harmonic transition-state theory on RPBE//rev-vdW-DF2 gives the reaction Ni(iPr-dad)* → Ni* + iPr-dad* on Ni/Si-terminated NiSi(111) (iPr-dad: 1,4-diisopropyl-1,4-diazabutadiene) (remark: the barrier may be too low, as DFT didn't follow the whole path; the barrier may be far too high, as the path may not begin at the reactant's lowest pose) a 200 °C forward rate constant, log10(k/s⁻¹) of 5.0, a 300 °C forward rate constant, log10(k/s⁻¹) of 6.4 and a 400 °C forward rate constant, log10(k/s⁻¹) of 7.4.
HSE06 ΔSCF on r2SCAN+rVV10 geometries predicts that a Hf atom (bonded to 4 I, and to 2 O of the surface) of intact adsorbed HfI4 on amorphous SiO2 bearing 4.1 OH groups per square nanometer (surface coverage 0.69 nm⁻²) (remark: its lab check passed, but had no case like this; one small patch, and a learned potential made the glass; the surface is metastable, as it has a lower form; its calibration, in a metal, may not carry over; less sure for a transition metal in a compound) has a binding energy E_b of the hafnium 4f7/2 level with respect to the vacuum level of the surface without adsorbates (calibrated to one measured line) of 22.40 eV.
harmonic transition-state theory on optB88-vdW//rev-vdW-DF2 predicts that the reaction SiH3Cl* → SiH2Cl* + H* on Ni-terminated δ-Ni2Si(100) (axes b < a < c) (remark: the same calculation in rev-vdW-DF2 missed its lab check on barriers; it probably has a faster way to split) has a 200 °C forward rate constant, log10(k/s⁻¹) of 12.8, a 300 °C forward rate constant, log10(k/s⁻¹) of 12.9, a 400 °C forward rate constant, log10(k/s⁻¹) of 12.9, a log10(k_rev/s⁻¹) at 300 °C, per site at unit coverages of 10.4 and a log10 of the reaction probability per gas-surface collision at 300 °C of 0.0.
r2SCAN+rVV10 gives the fluorinated (0001) surface of wurtzite ZnO (initial bridging F coverage 5.6 nm⁻²) at an adsorbed HF coverage of 5.5 nm⁻² (in-plane supercell area: 1.08 nm2) (remark: a rebuilt layer, which a real surface needn't reach; the polar slab has an unscreened field) a Q_Bader (mean, before modification) of surface Zn that ends up bonded to 1 added F of 1.37 e, a ⟨q_Bader⟩ after modification, surface Zn coordinated by 1 added F of 1.40 e, an average length of intact back bonds to F and O before modification, for surface Zn that bonds to 1 added F of 2.061 Å and an average length of intact back bonds to F and O after modification, for surface Zn bonded to 1 added F of 2.128 Å.
optB88-vdW//r2SCAN+rVV10 predicts that MoOCl4 adsorbed on bare copper(100) (1.01 nm² periodic slab model) (remark: not checked against measurements; a structure isn't fully relaxed) has a molecular adsorption energy, E(surface + molecule) − E(surface) − E(molecule) of -2.90 eV.
LAK on r2SCAN geometries gives an O atom (bonded to 1 In, 1 Ga and 1 Zn; 3.94 Å from the defect) at an O vacancy holding two H (charge +2; as one H on metal and a hydroxyl; the missing O was bonded to 2 In, 1 Ga and 1 Zn; nearest metals Zn at 2.0 Å, Ga at 2.1 Å, In at 2.6 Å, In at 2.7 Å and Ga at 3.3 Å) in low-density amorphous structure of InGaZnO4 at 4.75 grams per cubic centimetre (remark: such values missed their lab check; a learned potential made the glass) a ¹⁷O C_Q of 5.17 MHz.
r2SCAN+rVV10 gives a surface W atom (bonded to H and 10 W; level with the adsorbate-free surface's top heavy atom; one of 2 alike) beside reacted SiHMe3 (split into C3H9Si (on W) and H (on W)) on bare W(110) (coverage 0.88 per nm²) (remark: other products may be lower) a r(W-H) of 2.02 Å, a minimum W–W bond length of 2.69 Å and a longest W-W bond distance of 3.17 Å.
HSE06-D3//r2SCAN+rVV10 predicts that EtNH2 adsorbed on hydroxylated monoclinic HfO2(-111), with 2.3 terminal OH and 2.3 bridging OH per nm² (coverage 0.76 × 10¹⁴ cm⁻², molecular state) (remark: not checked against measurements) has an adsorption energy E_ads (negative = exothermic) of -1.64 eV.